First-principles data

crystal & space group & theory & L* (CIELAB colour) & a* value & CIELAB b* & CIELAB chroma \\
\hline
Ta3PtN & P21/m & r2SCAN meta-GGA & 76 & 2 & -1 & 3 \\
monoclinic Sr₂Sn₂As₂P & C2/m & r2SCAN+rVV10 & 67 & 0.00 & -3 & 3 \\
MgPd2Ga8 & C2/m & r2SCAN meta-GGA & 87 & 0.00 & -1 & 1 \\
Ba2AgAu3Al4 & P-4m2 & r2SCAN meta-GGA & 84 & -2 & 4 & 5 \\
tetragonal La₂CuAu₃Zn₄ & P4̄m2 & r2SCAN meta-GGA & 81 & 4 & 1 & 4 \\
Sr5CaZn6 & Cmmm & r2SCAN meta-GGA & 83 & -1 & 0.00 & 1 \\
MgCoSi & Pnma & r2SCAN meta-GGA & 76 & -1 & -1 & 1 \\
cubic Zr₄Sb₃ & I4̄3d & r2SCAN meta-GGA & 72 & 5 & 5 & 7 \\
tetragonal La₂Pd₄Sn₃Ge & P4̄m2 & r2SCAN meta-GGA & 77 & -4 & 21 & 21 \\
orthorhombic La₂Mg₄PdPt & Amm2 & r2SCAN meta-GGA & 83 & -1 & 4 & 5 \\
Pd4PtAg3 & C2/m & r2SCAN meta-GGA & 83 & 1 & 5 & 5 \\
monoclinic Zr₄GeTe₅ & C2/m & r2SCAN+rVV10 & 68 & -1 & 7 & 7 \\